{"formula": "Cd6SSe5", "sg": "#157", "xc": "PBEsol+D3(BJ)", "formation energy from the elements [eV per atom]": -0.50}
{"formula": "Al2Hf3", "sg": "#136", "xc": "r²SCAN", "D(E) averaged from about 0.4 eV below to about 0.4 eV above EF [states/eV per atom]": 0.842}
{"formula": "AlGa3Zn3", "sg": "#148", "case": "neutral antisite zinc on the gallium sublattice, 28-atom cell, μi = μi(pure element)", "xc": "PBEsol", "E_form [eV]": 0.09}
{"formula": "Heusler Co2MnGe", "case": "magnesium substitutional on germanium, 1-in-8 replacement", "xc": "r²SCAN", "remark": "doubtful: it includes the strain energy of another functional's geometry", "substitutional energy [eV]": 1.52}
{"formula": "Pd2Ti3 (101) surface", "sg": "#123", "case": "8.4 Å thick", "xc": "r²SCAN", "remark": "doubtful: it includes the strain energy of another functional's geometry", "specific surface energy [J/m²]": 2.01}
{"formula": "BiSnPt2", "case": "slab model of the (001) surface, ~15 Å thick ({10-10} of the parent hexagonal lattice)", "xc": "PBEsol", "E_vac − EF [eV]": 4.22}
{"formula": "ScLu2Mg3N3O3", "sg": "#12", "xc": "r²SCAN", "volume per atom [A^3/atom]": 11.4}
{"formula": "CuPtSc", "sg": "#107", "xc": "PBEsol", "formation energy from the elements [eV per atom]": -0.72}